DFT results

formula & space group & functional & bulk elastic modulus [GPa] \\
\hline
Tl5Bi & C2/m & r2SCAN+rVV10 & 36 \\